Computed values

## Co₈Ge [I4/mmm, #139]
DFT (r2SCAN) results
total magnetic moment per atom: 1.56 μB/atom